At the HSE level, a complex of substitutional S and the H interstitial in c-elemental silicon (charge 0, spin 1/2, about C3v symmetry, nucleus: Si with 1 H at 1.52 Å and 3 Si at 2.33 Å, 4.53 Å from the atom with the most spin) (remark: the cell is far too small for this state; the isotropic part lacks core polarization) shows a ²⁹Si a_iso of -31.9 MHz and a ²⁹Si anisotropic HFCC A_aniso (A∥ = A_iso + 2A_aniso) of -0.18 MHz.
According to HSE, a substitutional Hg impurity at the Al site in alpha-aluminium oxide (net spin 0 μB at charge -1 and 1 μB at charge -2) (remark: such values missed their lab check) has a lattice relaxation energy in charge state -1, starting from the relaxed structure of charge state -2 of 1.39 eV, a mean number of phonons emitted (Huang–Rhys factor) on relaxing in charge state -1 from the charge -2 geometry of 27, an effective mode energy in charge state -1, one-dimensional -1/-2 configuration coordinate of 42 meV, a lattice relaxation energy in charge state -2, starting from the relaxed structure of charge state -1 of 1.25 eV, a mean number of phonons emitted (Huang–Rhys factor) on relaxing in charge state -2 from the charge -1 geometry of 26 and an effective mode energy in charge state -2, one-dimensional -1/-2 configuration coordinate of 39 meV.
At the r²SCAN level, an In atom (with a share of the trapped electrons; neighbours O at 2.06, 2.15, 2.33 and 2.64 Å; nearest metal Zn at 2.53 Å; 3.44 Å from the defect) at interstitial H (charge -1; as a hydroxyl; nearest metals Zn at 2.3 Å, Zn at 2.4 Å, Ga at 2.6 Å, Zn at 2.8 Å and Ga at 3.1 Å) in amorphous In-Ga-Zn oxide (In:Ga:Zn = 1:2:1) (remark: not checked against measurements; a learned potential made the glass; metals trap two of the electrons, and in HSE06 such forms are almost never as stable as charge +1; without the cell's charged background, about 0.2 eV higher per unit of positive charge; with the core hole its sign may differ) shows an In 1s binding energy shift in the initial-state approximation, relative to the In mean in the pristine film of 0.13 eV and an initial-state chemical shift of the In 1s XPS binding energy from the same atom's defect-free value of -0.09 eV.
At the rev-vdW-DF2 level, atomic H adsorbed on Si-terminated CoSi2(111) precovered with 0.7 iPr-dad per nm² (1.49 nm² cell, iPr-dad: 1,4-diisopropyl-1,4-diazabutadiene) (remark: this method missed its lab check on clean surfaces; the clean surface's cell may differ in width) shows an adsorption energy penalty vs. the clean surface (positive = weaker binding) of 0.02 eV.